Calculated properties

orthorhombic Cr2UVO8 (chromium uranium vanadium oxide) [Cmmm, no. 65] | r2SCAN+U | N_v at 300 K: 4.3e+19 cm^-3 | valence-band separation E_v1 − E_v2 within the VBM spin channel: 0.47 eV | energy distance to the opposite-spin VBM: 1.19 eV
triclinic Na4MnSbO6 [P1, no. 1] | r2SCAN+U | N_v at 300 K: 3.6e+20 cm^-3 | valence-band separation E_v1 − E_v2 within the VBM spin channel: 1.23 eV | energy distance to the opposite-spin VBM: 1.48 eV
trigonal BaMnPuO6 (barium manganese plutonium oxide) [P-31c, no. 163] | r²SCAN | N_v at 300 K: 1e+21 cm^-3 | valence-band separation E_v1 − E_v2 within the VBM spin channel: 0.00 eV | energy distance to the opposite-spin VBM: 0.85 eV
triclinic LiGdP2S6 [P-1, no. 2] | r²SCAN | N_v at 300 K: 6.4e+19 cm^-3 | valence-band separation E_v1 − E_v2 within the VBM spin channel: 0.19 eV | energy distance to the opposite-spin VBM: 0.04 eV
monoclinic MgFe3O(PO4)3 [P21/m, no. 11] | r2SCAN+U | N_v at 300 K: 1.3e+20 cm^-3 | valence-band separation E_v1 − E_v2 within the VBM spin channel: 0.00 eV | energy distance to the opposite-spin VBM: 0.05 eV
tetragonal SrCr2PaO8 (strontium chromium protactinium oxide) [I-4m2, no. 119] | r2SCAN+U | N_v at 300 K: 1.1e+20 cm^-3 | valence-band separation E_v1 − E_v2 within the VBM spin channel: 2.16 eV | energy distance to the opposite-spin VBM: 0.12 eV
Gd2O2IBr [P4mm] | r2SCAN+rVV10 | N_v at 300 K: 1.4e+20 cm^-3 | valence-band separation E_v1 − E_v2 within the VBM spin channel: 0.49 eV | energy distance to the opposite-spin VBM: 0.09 eV
monoclinic KMgTiBr6 (potassium magnesium titanium bromide) [Cc, no. 9] | r2SCAN+U+rVV10 | N_v at 300 K: 5e+20 cm^-3 | valence-band separation E_v1 − E_v2 within the VBM spin channel: 0.00 eV | energy distance to the opposite-spin VBM: 1.10 eV
orthorhombic MoP2O8 [P21212, no. 18] | r2SCAN+rVV10 | N_v at 300 K: 2.3e+21 cm^-3 | energy separation between the two highest valence bands: 0.00 eV
triclinic Tl2HgUI6 (thallium mercury uranium iodide) [P1, no. 1] | r2SCAN+U | N_v at 300 K: 2.3e+20 cm^-3 | valence-band separation E_v1 − E_v2 within the VBM spin channel: 0.02 eV | energy distance to the opposite-spin VBM: 0.09 eV
rhombohedral ScCr(BO3)2 [R-3, no. 148] | r2SCAN+U | N_v at 300 K: 1.7e+20 cm^-3 | valence-band separation E_v1 − E_v2 within the VBM spin channel: 0.35 eV | energy distance to the opposite-spin VBM: 0.93 eV
tetragonal LiMnF4 (lithium manganese fluoride) [I41md, no. 109] | r2SCAN+U | N_v at 300 K: 9.6e+19 cm^-3 | valence-band separation E_v1 − E_v2 within the VBM spin channel: 0.73 eV | energy distance to the opposite-spin VBM: 2.20 eV
cubic RbK4Pu3O12 (rubidium potassium plutonium oxide) [Im-3m, no. 229] | r²SCAN | N_v at 300 K: 2e+20 cm^-3 | valence-band separation E_v1 − E_v2 within the VBM spin channel: 0.01 eV | energy distance to the opposite-spin VBM: 0.90 eV
trigonal MnBPO4(OH)2 [P3221, no. 154] | r2SCAN+U | N_v at 300 K: 8.7e+20 cm^-3 | valence-band separation E_v1 − E_v2 within the VBM spin channel: 0.00 eV | energy distance to the opposite-spin VBM: 0.14 eV
orthorhombic CaMnO3 (calcium manganate) [Cmcm, no. 63] | r2SCAN+U | N_v at 300 K: 1.5e+20 cm^-3 | valence-band separation E_v1 − E_v2 within the VBM spin channel: 0.29 eV | energy distance to the opposite-spin VBM: 0.28 eV
C20H22CuO4 [P-1] | r2SCAN+rVV10 | N_v at 300 K: 4.6e+20 cm^-3 | valence-band separation E_v1 − E_v2 within the VBM spin channel: 0.08 eV | energy distance to the opposite-spin VBM: 0.09 eV
tetragonal Cd6FeO8 (cadmium iron oxide) [I4/mmm, no. 139] | r2SCAN+U | N_v at 300 K: 2.9e+19 cm^-3 | valence-band separation E_v1 − E_v2 within the VBM spin channel: 0.00 eV | energy distance to the opposite-spin VBM: 0.09 eV
orthorhombic CsFeO4 (cesium iron oxide) [Pnma, no. 62] | r2SCAN+U | N_v at 300 K: 1.2e+21 cm^-3 | valence-band separation E_v1 − E_v2 within the VBM spin channel: 0.00 eV | energy distance to the opposite-spin VBM: 0.72 eV
FrAgUSe3 [Cmcm] | r2SCAN+rVV10 | N_v at 300 K: 1.6e+20 cm^-3 | valence-band separation E_v1 − E_v2 within the VBM spin channel: 0.00 eV | energy distance to the opposite-spin VBM: 0.65 eV
monoclinic EuSc3(BO3)4 [C2/c, no. 15] | r²SCAN | N_v at 300 K: 2e+20 cm^-3 | valence-band separation E_v1 − E_v2 within the VBM spin channel: 0.00 eV | energy distance to the opposite-spin VBM: 0.05 eV
monoclinic Ba3YAl2O8 (barium yttrium aluminum oxide) [P2/c, no. 13] | r²SCAN | N_v at 300 K: 4.1e+20 cm^-3 | valence-band separation E_v1 − E_v2 within the VBM spin channel: 0.00 eV | energy distance to the opposite-spin VBM: 0.04 eV
triclinic CaNbF6 (calcium niobium fluoride) [P-1, no. 2] | r²SCAN | N_v at 300 K: 2.2e+21 cm^-3
ScCrS3 [R-3] | r²SCAN | N_v at 300 K: 1.6e+20 cm^-3 | valence-band separation E_v1 − E_v2 within the VBM spin channel: 0.11 eV | energy distance to the opposite-spin VBM: 0.08 eV
monoclinic Rb2YNpSe4 (rubidium yttrium neptunium selenide) [P2/m, no. 10] | r2SCAN+rVV10 | N_v at 300 K: 5.3e+19 cm^-3 | valence-band separation E_v1 − E_v2 within the VBM spin channel: 0.16 eV | energy distance to the opposite-spin VBM: 1.64 eV